When Sc6SnTe10 (R-3m) is calculated with rVV10, the atomic volume is 31.1 A^3/atom.